Simulation summary

1. CuOScTe [P4/nmm]: GGA-PBEsol theoretical band gap 0.56 eV